{"compound": "the aqueous cleavage of the B-F bond of [B(OH)F2-F]⁻ by water", "system": "3 further explicit waters, in pure water, dissociative path", "method": "PBE0-D3(BJ)/SMD//B3LYP-D4", "remark": "this method missed its lab check", "ΔG of the reactant complex vs. separated reactants (25 °C) [kJ mol⁻¹]": 13.9, "ΔG of INT relative to isolated reactants at 25 °C (bond broken, vacated site empty) [kJ mol⁻¹]": 78.8, "relative free energy of the product complex (PC) at 25 °C, with the sum of the isolated reactants set to zero [kJ mol⁻¹]": 32.0}
{"compound": "amorphous SiO2 with 4.1 OH per nm²", "system": "surface Si atom (bonded to 3 O, and to O of the adsorbate; 1.2 Å below the adsorbate-free surface's top heavy atom) beside reacted MeCHO (inserted into a surface Si-O bond), coverage 0.69 per nm²", "method": "r2SCAN+rVV10", "remark": "one small patch, and a learned potential made the glass; the surface is metastable, as it has a lower form; other products may be lower", "bond distance R(Si–O) [Å]": 1.61, "substrate–adsorbate bond distance d(Si–O) [Å]": 1.64}